Computed values

| crystal | space group | case | experimental value | theory | remark | average electron effective mass [m_0] |
|---|---|---|---|---|---|---|
| CdI2-type SiS2 | P-3m1 | at 4 GPa | - | r2SCAN-L | - | 0.37 |
| Na2CaGe | Fm-3m | - | - | OFR2 | doubtful: the gap is so narrow that the bands may be inverted | 0.29 |
| Cs4RbCuSb2 | R-3m | - | - | DFT (PBEsol) | - | 0.20 |
| trigonal ScInAl2O6 | P-3m1, No. 164 | - | - | DFT-LDA | - | 0.44 |
| trigonal Yb2O2Te | P-3m1, No. 164 | at 3 GPa | - | r2SCAN-L | - | 0.38 |
| tetragonal Ag2MgSiO4 | I-4, No. 82 | at 6 GPa | - | HSE06 hybrid DFT | - | 0.40 |
| δ-GaSe | P63mc | +4.5% shear strain between [1-100] and [11-20] | unstrained GaSe (hexagonal, P63/mmc): electron mass = 0.5 m_e (in the basal plane) | r2SCAN+D3(BJ) | - | 0.36 |
| brownmillerite-type Sr2In2O5 | - | - | - | r2SCAN meta-GGA | - | 0.32 |
| rhombohedral Na4BaAs2 | R-3m, No. 166 | +1% biaxial strain in the (10-10) plane | - | HLE16 | - | 0.18 |
| monoclinic K2Cd2STeSe | Cm, No. 8 | +1.5% biaxial strain in the (001) plane | - | r2SCAN meta-GGA | - | 0.23 |
| triclinic C10H22MnN4O16P4 | P-1, No. 2 | at 2.5 GPa | - | HSE06 hybrid DFT | doubtful | 6.63 |
| rhombohedral strontium zincate | R-3m, No. 166 | +1% biaxial strain in the (10-10) plane | - | DFT (PBEsol) | - | 0.50 |
| tetragonal Zr2Pt2GaBi | I-42d, No. 122 | - | - | HSE06 hybrid DFT | - | 0.73 |
| orthorhombic hafnium(IV) oxide | Pmn21, No. 31 | +3.38% shear strain between [100] and [010] | - | HSE06 hybrid DFT | - | 1.02 |
| triclinic C5H6N2O4 | P-1, No. 2 | at 3 GPa | - | r2SCAN+D3(BJ) | doubtful | 2.48 |
| TiW2S8 | P-3m1 | - | - | MS0 | - | 1.03 |
| wurtzite aluminium arsenide | - | +1% uniaxial strain along [0001] | unstrained AlAs (F-43m): electron mass = 0.71 m_e (density-of-states, X minimum) | rVV10 | - | 0.09 |
| rhombohedral rubidium dibromoiodate | R-3m, No. 166 | -1.2% uniaxial strain along [0001] | - | HSE06 hybrid DFT | - | 0.80 |
| monoclinic C7H4BrNS | P21, No. 4 | at 4.5 GPa | - | rVV10 | - | 1.35 |
| Pb3P2Se6 | P-3 | - | - | DFT (PBEsol) | - | 0.38 |
| orthorhombic Mg2Cd2SSe2Te | Amm2, No. 38 | - | - | HSE06 hybrid DFT | - | 0.18 |
| cubic SrPtF6 | Fm-3m, No. 225 | - | - | DFT (PBEsol) | doubtful | 1.50 |
| orthorhombic CdZn4S2Se3 | Imm2, No. 44 | -2% biaxial strain in the (100) plane | - | DFT (PBEsol) | - | 0.12 |
| Ba3GeS4 | P4/mmm | on the lattice of Ba3SnS4 | - | mBJ | - | 0.34 |
| triclinic C12H10I2CdN2O4 | P-1, No. 2 | - | - | r2SCAN+D3(BJ) | doubtful | 3.96 |
| Ca2BiI | R-3m | - | - | DFT (PBEsol) | - | 0.37 |
| rhombohedral BaPbSn2O6 | R32, No. 155 | - | - | TASK | - | 0.34 |
| BaSrY2O5 | P-1 | P-1 order with 100% unlike pairs | - | DFT (PBEsol) | - | 0.72 |
| orthorhombic dimagnesium titanate | Imma, No. 74 | -1.6% biaxial strain in the (010) plane | - | r2SCAN meta-GGA | - | 1.71 |
| monoclinic LiH3O2 | C2/m, No. 12 | - | - | r2SCAN+D3(BJ) | - | 0.55 |
| triclinic C8H6O4S2W | P-1, No. 2 | at 3 GPa | - | optB86b-vdW | - | 3.05 |
| hexagonal CaPdO3 | P63/mmc, No. 194 | - | - | r2SCAN meta-GGA | - | 0.92 |